Computed values

* Au₂InSc₃ (No. 164): r2SCAN Sc 3d partial density of states at the Fermi level per eV per Sc atom 0.93, Au 5d partial density of states at the Fermi level per eV per Au atom 0.064, In 5s partial density of states at the Fermi level per eV per In atom 0.016, In 5p partial density of states at the Fermi level per eV per In atom 0.16